formula; system; functional; remark; result
free pair of neutral argon and copper atoms; lowest electronic state found, relative to the separate atoms; scalar-relativistic LDA; not checked against measurements; "interaction energy (1.8 Å apart) 1.154 eV; interaction energy (2 Å apart) 0.255 eV; interaction energy (2.2 Å apart) -0.031 eV; interaction energy (2.4 Å apart) -0.106 eV; interaction energy (2.6 Å apart) -0.117 eV; interaction energy (2.8 Å apart) -0.108 eV"
dissociative ionization of gaseous NiS by electron impact to give Ni + S⁺ + 2 e⁻; -; PBE0-D3(BJ)//ωB97X-D3(BJ); not checked against measurements; thermochemical threshold energy at 0 K 13.75 eV